First-principles data

When the 6-cation-layer CeO2(111) slab (fluorite, Fm-3m) in vacuum (bare) is calculated with r²SCAN+rVV10 (remark: not checked against measurements), the surface stress f along the 7.67 Å cell axis (f > 0 for tension) is 3.57 N/m, the surface stress perpendicular to the 7.67 Å cell edge (tensile positive) is 3.55 N/m and the absolute value of the shear surface stress τxy with x parallel to the 7.67 Å lattice vector is 0.00 N/m.